HfTcSb (F-43m) | r2SCAN meta-GGA | magnetic moment per atom 0.00 μB per atom